DFT results

Compound  Space group  Method  ΔH$_{f}$ [eV per atom]
LiScSe$_{2}$  P2/m  r2SCAN+rVV10  -1.81
Yb6Ni3Al7O24  I-43d  r2SCAN+U  -3.00
Al$_{3}$SbSe$_{4}$  P2$_{1}$/m  r2SCAN+rVV10  -0.80
KNaAl$_{2}$S$_{4}$  I-4  HSEsol  -1.37